(0001) surface of α-quartz SiO2 bearing 9.7 geminal silanols per nm², band of the rock of CH3 bonded to Si (mixed with the antisymmetric Si-C stretch of CH3 bonded to Si; the 2nd highest in wavenumber of 3 such; 2 modes per cell) at the reacting site after the step O-H* + SiMe3(NMe2) → O-SiMe3* + HNMe2, 1.4 nm² cell; r2SCAN+rVV10 (remark: such values missed their lab check in r2SCAN+rVV10; the product may have lower forms); intensity-weighted mean harmonic frequency 763 1/cm; ν̃_harm with H replaced by ²H 622 1/cm
hydroxylated monoclinic HfO2(-111), with 2.3 terminal OH and 2.3 bridging OH per nm², band of the Hf-O stretch of O bonded to two Hf and Ru (mixed with the antisymmetric Hf-O stretch of O bonded to three Hf and Ru; Ru-O stretch of O bonded to two Hf and Ru; the higher in wavenumber of 2 such; one mode per cell) at the reacting site after the step O-H* + RuCp2 → O-Ru(C5H5)* + CpH, 1.3 nm² cell; rev-vdW-DF2 (remark: such values missed their lab check in r2SCAN+rVV10; the product may have lower forms; less sure, as it couples to atoms that were held); harmonic frequency ω 563 1/cm
clean Mo(110), band of the umbrella of CH3 bonded to three Mo (mixed with the antisymmetric deformation of CH3 bonded to three Mo; one mode per cell) at the reacting site after the step NMe2* → NMe* + CH3* (earlier: NMe2 is adsorbed alone), 1.1 nm² cell; PBEsol (remark: such values missed their lab check in r2SCAN+rVV10; the product may have lower forms); harmonic frequency ω 1183 1/cm
HfZrO4 (space group Pc), defect pair of Ti at the Hf position and C at the O position, polar orthorhombic phase, Hf and Zr in alternate (001) planes, charge +2, at a 3-fold site of O, C1 symmetry, local vibrational mode: the only one; PBEsol at r2SCAN's lattice (remark: its lab check passed, but had no case like this); harmonic frequency ω 954 1/cm
amorphous InGaZnO4 surface model (OH coverage = 6.9 nm⁻²), band of the O-H stretch of hydrogen-bonded OH bonded to Ga and In (one mode per cell) at the reacting site before the step O-H* + O-MoO2Cl* → (O)2MoO2* + HCl (earlier: MoO2Cl2 binds at O-H and loses Cl as HCl), 1.2 nm² cell; PBEsol (remark: such values missed their lab check in r2SCAN+rVV10; one small patch, and a learned potential made the glass); harmonic frequency ω 3109 1/cm
β-Si3N4(0001) surface terminated with 6.0 OH and 6.0 NH per nm², gain peak (mostly the antisymmetric deformation of CH3 bonded to N; the highest in wavenumber of 3 such) in the infrared difference spectrum (after less before, reacting groups only, field normal to the surface, 20 cm-1 line width) of the step O-H* + Hf(NMe2)4 → O-Hf(NMe2)3* + HNMe2, 1.5 nm² cell; r2SCAN+rVV10 (remark: such values missed their lab check in r2SCAN+rVV10; the product may have lower forms); harmonic frequency ω 1511 1/cm
rhombohedral LaAlO3 (space group R-3c), N on O's site next to Sr on La's site, charge +2, C1 symmetry, local vibrational mode: the highest of 3 found about its light atoms; RPBE at r2SCAN's lattice (remark: its lab check passed, but had no case like this); harmonic frequency ω 893 1/cm
hydroxylated α-Al2O3(0001) with a bridging OH density of 15.3 nm⁻², band of the antisymmetric C-H stretch of CH3 bonded to N (the lower in wavenumber of 2 such; 2 modes per cell) at the reacting site before the step O-H* + O-SiMe2(NMe2)* → (O)2SiMe2* + HNMe2 (earlier: SiMe2(NMe2)2 binds at O-H and loses NMe2 as HNMe2), 1.4 nm² cell; rev-vdW-DF2 (remark: such values missed their lab check in r2SCAN+rVV10); intensity-weighted mean harmonic frequency 2905 1/cm
otherwise H-covered Si(110), band of the rock of GeH2 bonded to Ge and Si (mixed with the rock of GeH3 bonded to Ge; one mode per cell) at the reacting site after the step Ge2H6(g) → Ge2H5* + H* (at two bonded surface atoms (bare Si and bare Si)), 1.3 nm² cell; PBEsol (remark: the product may have lower forms; less sure, as it couples to atoms that were held); harmonic frequency ω 307 1/cm
clean Ru(0001), gain peak (mostly the symmetric C-H stretch of CH3 bonded to C) in the infrared difference spectrum (after less before, reacting groups only, field normal to the surface, 20 cm-1 line width) of the step ZnEt* → Zn* + Et* (earlier: ZnEt2 dissociates at its bond to Et), 1.0 nm² cell; r2SCAN+rVV10 (remark: such values missed their lab check in r2SCAN+rVV10; the product may have lower forms); harmonic frequency ω 2984 1/cm
GaN, defect pair of a Be interstitial defect and In at the Ga position, charge +2, Cs symmetry, local vibrational mode: the highest of 5, mainly a stretch of N-Be; HSE06 at r2SCAN's lattice; harmonic frequency ω 911 1/cm
4H-SiC, defect pair of antisite C on the Si sublattice and B at the Si position, 4H polytype, charge 0, C1 symmetry, local vibrational mode: the 3rd highest of 5 found about its light atoms, mostly of atoms other than the defect's C and B, in a phonon gap; PBEsol at r2SCAN's lattice (remark: its lab check passed, but had no case like this; further local modes may be missing); harmonic frequency ω 692 1/cm